Simulation summary

crystal  space group  system  theory  work function [eV]
Sc5Co2Ir  I4/mcm, tetragonal  (102) surface  DFT (r2SCAN)  3.55